- Ga2Au4Ag4Sb [C2/m]: HSE06 (remark: doubtful: the cell and its end members may not have kept one structure) energy of mixing ΔE_mix (reference states: Au8Ga2Sb and Ag8Ga2Sb, both in space group C2/m) -38.66 meV/atom